- BiSn4Te5 [I4/m]: r2SCAN+rVV10 Re(ε) at 633 nm -29, ε2 at 633 nm 37